First-principles data

Crystal; Space group; Method; Interband ε2 (0.5 eV); Interband ε2 (0.75 eV); Interband ε2 (1 eV); Interband ε2 (1.25 eV); Interband ε2 (1.5 eV); Interband ε2 (2 eV)
tetragonal HfNi7P2; I4/mmm; DFT-r2SCAN; 27; 26; 24; 25; 34; 24